Formula  Space group  Functional  Bulk modulus [GPa]
ordered In0.5Al0.5Se  C2/c  SG4  32
ordered Sr2Ge0.5Sn0.5  R-3m  PET-OMAD-S (machine-learned potential)  26
Hf2ZrNbN4  Pmmm  SevenNet-l3i5 (machine-learned potential)  272
half-Heusler lithium zinc nitride  -  DFT (PBEsol)  126
CaAsN  P21/m  DFT (PBEsol)  66
TiPdSi  P-6m2  PET-OMAD-S (machine-learned potential)  158
Na2LiBi  P63/mmc  PET-MAD-S 1.6+D3(BJ) (machine-learned potential)  22
CaMgZn2Al  I-4m2  SOGGA  56
V6CN2  P312  PET-OMAD-S (machine-learned potential)  256
Ga3AlN3P  P3m1  SevenNet-0 (machine-learned potential)  110
La5TiAl2C2  I4/mmm  PET-MAD-S 1.6 (machine-learned potential)  65
Cs2SeI4  I4/mmm  DFT (PBEsol)  8